First-principles data

* gaseous TaCl4(Me-amd), name: tetrachloro(N,N'-dimethylacetamidinato)tantalum: ωB97M-V//ωB97X-D3(BJ) Ta 5d AO contribution to the excess-electron MO (optimized anion) 69 %, Cl 3p AO contribution to the excess-electron MO (optimized anion) 17 %, C 2p AO contribution to the excess-electron MO (optimized anion) 8 %, excess-electron orbital weight outside the occupied free-atom shells (relaxed anion) 5 %, r.m.s. radius of the attached electron's orbital in the geometry-optimised anion 1.8 angstrom